Simulation summary

Pt diffusion along the Σ9 (221)[1-10] symmetric tilt grain boundary in fcc Cu by PBEsol (remark: the same calculation in r2SCAN missed its lab check) -> migration barrier of the pair of substitutional Pt and a vacancy on Cu sites (along [1-10]) 0.70 eV, migration barrier of the pair of substitutional Pt and a vacancy on Cu sites (along [11-4]) 0.70 eV, migration barrier of the Pt interstitial or interstitialcy (along [1-10]) 0.59 eV